DFT results

Within rigid-ion Morse (force field), MgZn4O5 (R3m) (-0.5% biaxial strain in the (0001) plane) is found to have a total energy per atom referenced to zero strain of 0.457 meV atom⁻¹ and a mean in-plane normal stress in the tension-positive convention of -1.258 GPa.